Computed values

Q: What does r²SCAN shifted to the HSE06 gap give for Na2SrZrF8 in I-4?
A: The refractive index perpendicular to the c axis at 589 nm is 1.45 and the n_c(589 nm) is 1.46.

Q: What does r²SCAN+rVV10 shifted to the HSE06 gap give for ordered KI₀.₈Cl₀.₂ in Immm?
A: The refractive index along the a axis at 589 nm is 1.73, the refractive index for 589 nm light polarised parallel to the b-axis is 1.73 and the n_c(589 nm) is 1.74.

Q: What does r²SCAN+rVV10 shifted to the HSE06 gap give for K3AsSe4 in Pnma?
A: The refractive index along the a axis at 589 nm is 2.53, the refractive index for 589 nm light polarised parallel to the b-axis is 2.50 and the n_c(589 nm) is 2.27.

Task: estimate the r²SCAN+rVV10 shifted to the HSE06 gap result for C₁₂H₁₈N₂O₃S in P1̄.
Answer: refractive index (589 nm, 49° from c) 1.57, refractive index for 589 nm light polarised at an angle of 37° to the a-axis 1.76 and principal refractive index at 589 nm approximately along b* 1.81

Task: estimate the r²SCAN+rVV10 shifted to the HSE06 gap result for Tl3GeTe3 in P-1.
Answer: refractive index for 589 nm light polarised at an angle of 32° to the a-axis 3.95, refractive index (589 nm, 50° from c) 4.39 and refractive index for 589 nm light polarised at an angle of 37° to the b-axis 4.66

Task: estimate the r²SCAN+U shifted to the HSE06 gap result for NaLi₃NiTeO₆ in C2.
Answer: refractive index at 589 nm for light polarized nearly perpendicular to the ab plane 1.83, principal refractive index at 589 nm approximately along b* 1.85 and refractive index for 589 nm light polarised at an angle of 6° to the a-axis 1.85

Q: What does r²SCAN+rVV10 shifted to the HSE06 gap give for Tl3TbEr2Se6 in C2/m?
A: The refractive index along the a axis at 589 nm is 2.94, the refractive index for 589 nm light polarised parallel to the b-axis is 2.94 and the refractive index at 589 nm normal to the ab plane is 3.08.

Q: What does r²SCAN+rVV10 shifted to the HSE06 gap give for RbCdNpTe₃ in P2₁/m?
A: The refractive index (589 nm, 34° from c) is 2.63, the refractive index for 589 nm light polarised at an angle of 51° to the a-axis is 3.32 and the refractive index for 589 nm light polarised parallel to the b-axis is 3.41.